[HSE06 hybrid DFT] m-hafnia, Si_{Hf} (remark: the carriers may be the host's own; a charge may not be stable; the host's gap may be too narrow): (4+/2+) level relative to the valence band maximum = 0.49 eV, (4+/2+) level's depth below the conduction band minimum = 5.19 eV, (2+/0) level relative to the valence band maximum = 1.12 eV, (2+/0) level's depth below the conduction band minimum = 4.56 eV
[HSE06 hybrid DFT] 3C-silicon carbide (F-43m, no. 216), Na_{C} (remark: not converged with the cell's size; a less sure level; a charge may not be stable): (2+/1+) level relative to the valence band maximum = 1.65 eV, (2+/1+) level's depth below the conduction band minimum = 0.58 eV